Crystal & Symmetry & Case & Method & Remark & Valence band maximum below the vacuum level [eV] \\
\hline
magnesium germanium nitride (MgGeN$_{2}$) & No. 156 & (11$\bar{2}$0) surface, 4.8 Å thick film & DFT-HSE06 & - & 6.01 \\
CaCl2 & - & (001) film, about 10 Å thick, with Mg for the outermost Ca & DFT-PBEsol & - & 7.49 \\
AlInO$_{3}$(11$\bar{2}$0) surface & No. 161 & 7.8 Å thick film & DFT-PBE & - & 6.55 \\
InGaSeTe & P3m1 & sheet, 3 layers & PBE+D3(BJ) & doubtful & 5.05 \\
chalcopyrite CdSiAs2 & I-42d & (110) surface, 4.2 Å film & DFT-PBE & - & 5.36 \\
CuPt-ordered In2AsSb & R3m & (11-20) surface, 11.1 Å film & DFT-r2SCAN & - & 4.88 \\
AlAs$_{4}$In$_{3}$(010) surface & No. 8 & 4.2 Å thick film & revTPSS & - & 5.24 \\
Br$_{2}$Cl$_{3}$Na$_{5}$(100) surface & No. 12 & 18.2 Å thick film & HSE06@PBE & - & 7.35 \\